With r2SCAN+rVV10, we obtain for Zr3Al (Pm-3m) an interfacial adhesion work W_adh with Al(001) at the r²SCAN+rVV10 level of 3.30 J m⁻² and a wetting ratio with the aluminum (001) surface calculated using r2SCAN with the rVV10 van der Waals correction of 1.348.